First-principles data

When dissociative electron capture by gaseous RhF<sub>2</sub> to give RhF + F⁻ is calculated with ωB97M-V//ωB97X-D3(BJ) (remark: not checked against measurements), the minimum energy thermochemically required for the reaction at 0 K is 0.98 eV.
When the gas-phase dissociative ionization e⁻ + NEtMe → CH3NCHCH3 + H⁺ + 2 e⁻ (parent molecule: ethylmethylaminyl radical) is calculated with ωB97M-V//ωB97X-D3(BJ) (remark: not checked against measurements), the minimum energy thermochemically required for the reaction at 0 K is 14.72 eV.
We ran CCSD(T)//ωB97X-D3(BJ) on the gas-phase dissociative ionization e⁻ + ZrCpBr → ZrCp⁺ + Br + 2 e⁻ (remark: not checked against measurements) and found that its minimum energy thermochemically required for the reaction at 0 K is 10.47 eV.
When the gas-phase dissociative electron attachment e⁻ + VEtCl3 → VEtCl2 + Cl⁻ is calculated with r2SCAN-D4//ωB97X-D3(BJ) (remark: not checked against measurements), the minimum energy thermochemically required for the reaction at 0 K is 0.11 eV.
When the gas-phase dissociative electron attachment e⁻ + SiF(OEt) → SiF + OEt⁻ is calculated with r2SCAN-D4//ωB97X-D3(BJ) (remark: not checked against measurements), the minimum energy thermochemically required for the reaction at 0 K is 3.22 eV.
When the polar dissociation of an isolated InHFCl molecule to InHF⁺ and Cl⁻ by electron impact is calculated with PBE0-D3(BJ)//ωB97X-D3(BJ) (remark: not checked against measurements), the minimum energy thermochemically required for the reaction at 0 K is 8.04 eV.
We ran PBE0-D3(BJ)//ωB97X-D3(BJ) on the gas-phase dissociative ionization e⁻ + Ag(CNMe) → Ag⁺ + CNMe + 2 e⁻ (CNMe: methyl isocyanide) (remark: not checked against measurements) and found that its minimum energy thermochemically required for the reaction at 0 K is 7.95 eV.
When the gas-phase dissociative electron attachment e⁻ + TiBr3 → TiBr2 + Br⁻ is calculated with r2SCAN-D4//ωB97X-D3(BJ) (remark: not checked against measurements), the minimum energy thermochemically required for the reaction at 0 K is 0.68 eV.
When the gas-phase dissociative ionization e⁻ + GeMe2I → GeMeI + CH3⁺ + 2 e⁻ is calculated with CCSD(T)//ωB97X-D3(BJ) (remark: not checked against measurements), the minimum energy thermochemically required for the reaction at 0 K is 11.55 eV.
When the gas-phase dissociative ionization e⁻ + Si(OtBu) → Si⁺ + OtBu + 2 e⁻ is calculated with B2GP-PLYP-D3(BJ)//ωB97X-D3(BJ) (remark: not checked against measurements), the minimum energy thermochemically required for the reaction at 0 K is 12.64 eV.
When the gas-phase dissociative electron attachment e⁻ + Ir(allyl)(CO)3 → Ir(CO)3 + allyl⁻ is calculated with B2GP-PLYP-D3(BJ)//ωB97X-D3(BJ) (remark: not checked against measurements), the minimum energy thermochemically required for the reaction at 0 K is 2.59 eV.
When the polar dissociation of an isolated SbFCl molecule to SbF⁺ and Cl⁻ by electron impact is calculated with PBE0-D3(BJ)//ωB97X-D3(BJ) (remark: not checked against measurements), the minimum energy thermochemically required for the reaction at 0 K is 8.51 eV.
We ran ωB97M-V//ωB97X-D3(BJ) on the gas-phase ion-pair formation e⁻ + SiH3CH2SiH2Me → SiH3CH2SiH2⁺ (rearranged) + CH3⁻ + e⁻ (parent molecule: 1,3-disilabutane) (remark: not checked against measurements) and found that its minimum energy thermochemically required for the reaction at 0 K is 10.32 eV.
We ran ωB97M-V//ωB97X-D3(BJ) on the electron-induced dipolar dissociation of gaseous CF<sub>3</sub>SH into CF<sub>3</sub>⁺ and SH⁻ (parent molecule: trifluoromethanethiol) (remark: not checked against measurements) and found that its minimum energy thermochemically required for the reaction at 0 K is 10.00 eV.
When the gas-phase DI channel e⁻ + SnHI<sub>3</sub> → 2e⁻ + SnI<sub>3</sub>⁺ + H is calculated with r2SCAN-D4//ωB97X-D3(BJ) (remark: not checked against measurements), the minimum energy thermochemically required for the reaction at 0 K is 10.27 eV.
We ran r2SCAN-D4//ωB97X-D3(BJ) on the polar dissociation of an isolated TeCl<sub>4</sub> molecule to TeCl<sub>3</sub>⁺ and Cl⁻ by electron impact (remark: not checked against measurements) and found that its minimum energy thermochemically required for the reaction at 0 K is 6.83 eV.
We ran ωB97M-V//ωB97X-D3(BJ) on the gas-phase dissociative electron attachment e⁻ + TaCl4(NEt2) → TaCl3(NEt2) + Cl⁻ (remark: not checked against measurements) and found that its minimum energy thermochemically required for the reaction at 0 K is 0.13 eV.
We ran B2GP-PLYP-D3(BJ)//ωB97X-D3(BJ) on dissociative electron ionisation of an isolated NF<sub>2</sub>Br molecule giving neutral NF<sub>2</sub>, Br⁺ and 2 outgoing electrons (remark: not checked against measurements) and found that its minimum energy thermochemically required for the reaction at 0 K is 12.55 eV.
When the electron-induced dipolar dissociation of gaseous Ru(NH<sub>2</sub>)<sub>3</sub> into Ru(NH<sub>2</sub>)<sub>2</sub>⁺ and NH<sub>2</sub>⁻ is calculated with CCSD(T)//ωB97X-D3(BJ) (remark: not checked against measurements), the minimum energy thermochemically required for the reaction at 0 K is 9.84 eV.
When the reaction NbCl<sub>4</sub>(NCO)(g) + e⁻ → NbCl<sub>4</sub>(g) + NCO⁺(g) + 2e⁻ is calculated with B2GP-PLYP-D3(BJ)//ωB97X-D3(BJ) (remark: not checked against measurements), the minimum energy thermochemically required for the reaction at 0 K is 15.15 eV.
When the gas-phase ion-pair formation e⁻ + Te(OH)(OMe) → Te(OMe)⁺ + OH⁻ + e⁻ is calculated with PBE0-D3(BJ)//ωB97X-D3(BJ) (remark: not checked against measurements), the minimum energy thermochemically required for the reaction at 0 K is 9.48 eV.
When dissociative electron attachment to gas-phase FSO<sub>3</sub>H giving HOSFO⁻ (a weakly bound complex of fragments) + O (parent molecule: fluorosulfonic acid) is calculated with r2SCAN-D4//ωB97X-D3(BJ) (remark: not checked against measurements), the minimum energy thermochemically required for the reaction at 0 K is 2.27 eV.
When the gas-phase dissociative electron attachment e⁻ + CHFBr2 → CHBr2 + F⁻ is calculated with r2SCAN-D4//ωB97X-D3(BJ) (remark: not checked against measurements), the minimum energy thermochemically required for the reaction at 0 K is 1.19 eV.
We ran PBE0-D3(BJ)//ωB97X-D3(BJ) on the gas-phase dissociative ionization e⁻ + RuHF → RuF + H⁺ + 2 e⁻ (remark: not checked against measurements; a ground state's spin is unsure) and found that its minimum energy thermochemically required for the reaction at 0 K is 16.31 eV.
When the gas-phase ion-pair formation e⁻ + Al(CH2SiMe3)Cl2 → AlCl2⁻ + CH2SiMe3⁺ (rearranged) + e⁻ is calculated with ωB97M-V//ωB97X-D3(BJ) (remark: not checked against measurements), the minimum energy thermochemically required for the reaction at 0 K is 7.68 eV.
When the gas-phase dissociative ionization e⁻ + BCl3(NMe3) → BCl2(NMe3) + Cl⁺ + 2 e⁻ is calculated with r2SCAN-D4//ωB97X-D3(BJ) (remark: not checked against measurements), the minimum energy thermochemically required for the reaction at 0 K is 17.78 eV.
We ran r2SCAN-D4//ωB97X-D3(BJ) on dissociative electron capture by gaseous PbOF<sub>2</sub> to give PbOF + F⁻ (remark: not checked against measurements) and found that its minimum energy thermochemically required for the reaction at 0 K is -0.98 eV.
We ran CCSD(T)//ωB97X-D3(BJ) on dissociative electron ionisation of an isolated SiH<sub>3</sub>I molecule giving neutral SiH<sub>2</sub>I, H⁺ and 2 outgoing electrons (remark: not checked against measurements) and found that its minimum energy thermochemically required for the reaction at 0 K is 17.41 eV.
When the gas-phase dissociative electron attachment e⁻ + ZrCl3I → ZrCl3 + I⁻ is calculated with r2SCAN-D4//ωB97X-D3(BJ) (remark: not checked against measurements), the minimum energy thermochemically required for the reaction at 0 K is 0.44 eV.
We ran r2SCAN-D4//ωB97X-D3(BJ) on the gas-phase dissociative electron attachment e⁻ + Ir(hfac)(CO)2 → Ir(hfac)(CO)⁻ + CO (hfac: hexafluoroacetylacetonato) (remark: not checked against measurements) and found that its minimum energy thermochemically required for the reaction at 0 K is 0.67 eV.
When dissociative electron ionisation of an isolated CF<sub>3</sub>NO molecule giving neutral CF<sub>2</sub>NO, F⁺ and 2 outgoing electrons (parent molecule: trifluoronitrosomethane) is calculated with B2GP-PLYP-D3(BJ)//ωB97X-D3(BJ) (remark: this method's mean absolute error is over its lab check's limit), the minimum energy thermochemically required for the reaction at 0 K is 21.59 eV.
When the gas-phase dissociative ionization e⁻ + In(NMe2)2 → In(NMe2) + NMe2⁺ + 2 e⁻ is calculated with B2GP-PLYP-D3(BJ)//ωB97X-D3(BJ) (remark: not checked against measurements; a ground state's spin is unsure; the ion is taken intact, though it has a lower isomer), the minimum energy thermochemically required for the reaction at 0 K is 9.39 eV.